Task: estimate the r2SCAN meta-GGA result for a (0001)-oriented surface of Cd2Fe3 (R-3m, #166).
Answer: surface energy 1.0 J/m²

Q: What does r2SCAN meta-GGA give for a (100)-oriented surface of Au3Pd7 (C2/m, #12)?
A: The surface energy is 1.6 J/m².

Task: estimate the r2SCAN meta-GGA result for a (01-11)-oriented surface of berlinite (aluminum phosphate).
Answer: surface energy 1.2 J/m²

Q: What does r2SCAN meta-GGA give for a (001)-oriented surface of Pt2MnTi (P4/mmm, #123)?
A: The surface energy is 1.8 J/m².

Q: What does r2SCAN meta-GGA give for the (111) surface of antifluorite Li2Te (Fm-3m)?
A: The surface energy is 0.3 J/m².

Task: estimate the r2SCAN+rVV10 result for the (101) surface of LiBiF4 (I41/a).
Answer: surface energy 0.6 J/m²

Q: What does r2SCAN meta-GGA give for a (101)-oriented surface of Al2Ag9K (I41/amd, #141)?
A: The surface energy is 0.8 J/m².

Q: What does r2SCAN meta-GGA give for the (331) surface of CsVN2 (Fd-3m) (remark: may be polar)?
A: The surface energy is 1.3 J/m².

Task: estimate the r2SCAN meta-GGA result for a (10-13)-oriented surface of BiCuSr (P63/mmc, #194).
Answer: surface energy 0.7 J/m²

Q: What does r2SCAN meta-GGA give for a (110)-oriented surface of L10 AuCu (P4/mmm, #123)?
A: The surface energy is 1.3 J/m².

Task: estimate the r2SCAN meta-GGA result for a (116)-oriented surface of Pt7ScSi2 (I4/mmm, #139).
Answer: surface energy 1.7 J/m²

Q: What does r2SCAN meta-GGA give for a (10-11)-oriented surface of lithium hexahydroxostannate (Li2Sn(OH)6) (P-31m, #162) (remark: perhaps lowered by a distortion)?
A: The surface energy is 0.2 J/m².

Task: estimate the r2SCAN meta-GGA result for the (101) surface of Ba3Nb5O15 (P4/mbm).
Answer: surface energy 1.0 J/m²

Task: estimate the r2SCAN meta-GGA result for a (001)-oriented surface of InVTi2 (P4/mmm, #123).
Answer: surface energy 1.6 J/m²

Q: What does r2SCAN meta-GGA give for a (001)-oriented surface of barite-type calcium sulfate (Pnma, #62)?
A: The surface energy is 0.5 J/m².

Q: What does r2SCAN meta-GGA give for a (100)-oriented surface of Co7Hf2 (Fmmm, #69)?
A: The surface energy is 2.4 J/m².

Task: estimate the r2SCAN meta-GGA result for a (210)-oriented surface of LaNa3O3 (Pm-3m, #221).
Answer: surface energy 0.8 J/m²

Q: What does r2SCAN meta-GGA give for a (01-12)-oriented surface of NiFe2 (P-3m1, #164)?
A: The surface energy is 2.3 J/m².

Task: estimate the r2SCAN meta-GGA result for a (11-20)-oriented surface of Fe3MnZr2 (P63/mmc, #194).
Answer: surface energy 2.3 J/m²

Q: What does r2SCAN+rVV10 give for a (001)-oriented surface of AgGaSe2O8 (C2/m, #12)?
A: The surface energy is 0.5 J/m².

Task: estimate the r2SCAN meta-GGA result for a (110)-oriented surface of CuFe3 (Pm-3m, #221).
Answer: surface energy 2.3 J/m²

Task: estimate the r2SCAN meta-GGA result for a (111)-oriented surface of Pd7Mn3 (C2/m, #12).
Answer: surface energy 1.8 J/m²

Q: What does r2SCAN+U give for a (10-3)-oriented surface of Ni9ZnO10 (P-1, #2)?
A: The surface energy is 1.1 J/m².

Task: estimate the r2SCAN+rVV10 result for the (110) surface of chalcopyrite LiInTe2 (I-42d).
Answer: surface energy 0.4 J/m²

Task: estimate the r2SCAN meta-GGA result for a (0001)-oriented surface of AlSrIO6 (P312, #149).
Answer: surface energy 1.1 J/m²

Q: What does r2SCAN meta-GGA give for a (111)-oriented surface of bismuth ruthenate pyrochlore?
A: The surface energy is 0.9 J/m².

Task: estimate the r2SCAN meta-GGA result for a (10-12)-oriented surface of Zn2Ir3Si (P-3m1, #164).
Answer: surface energy 1.9 J/m²

Task: estimate the r2SCAN meta-GGA result for a (10-1)-oriented surface of CuCo2Fe8 (C2/m, #12).
Answer: surface energy 2.4 J/m²

Q: What does r2SCAN+rVV10 give for a (001)-oriented surface of Pb2Cd2As3P (C2, #5)?
A: The surface energy is 0.6 J/m².

Q: What does r2SCAN meta-GGA give for the (10-14) surface of MnCo3Ge2 (P-3m1)?
A: The surface energy is 1.6 J/m².

Task: estimate the r2SCAN meta-GGA result for a (102)-oriented surface of AlGaCu2S4 (I-4, #82).
Answer: surface energy 0.7 J/m²

Task: estimate the r2SCAN meta-GGA result for a (21-30)-oriented surface of Zr5HfN6 (P63/mcm, #193).
Answer: surface energy 2.3 J/m²